First-principles data

An O atom (bonded to 2 Si at 1.60 to 1.61 Å with an angle of 151°; 5.5 Å from the defect's centre; 3.6 Å into the amorphous SiO2 from the interface) at interstitial O (charge 0; 6.2 Å into the amorphous SiO2 from the interface) in a stack of o-HfO₂(100) on a-SiO₂ was studied in HSE06 (remark: one small model of the interface), where its IAO partial charge on O in the ground state equals -0.92 e.
Within HSE06, an O atom (bonded to 2 Si at 1.63 Å with an angle of 151°; 0.2 Å into the Si from the Si/SiO2 interface at the channel's lower face) in a stack of HfO2/SiO2 on Si(001) (model 2) (remark: one small model of the interface) is found to have an IAO partial charge on O in the ground state of -0.90 e.
Within HSE06, an O atom (bonded to 1 P at 1.61 Å and 1 Si at 1.61 Å with an angle of 173°; bonded to the added P; 3.8 Å into the amorphous SiO2 from the interface) at a Si dangling bond (backed by three O) with P in place of the Si (charge 0; 3.1 Å into the amorphous SiO2 from the interface) in a stack of SiO₂ on (001)-oriented Si (remark: one small model of the interface) is found to have an IAO partial charge on O in the ground state of -0.88 e.
Within HSE06, an O atom (bonded to 2 Ge at 1.74 Å with an angle of 135°; 5.5 Å into the amorphous GeO2 from the interface) in a stack of GeO2 on Ge(111) (remark: one small model of the interface) is found to have an IAO partial charge on O in the ground state of -0.84 e.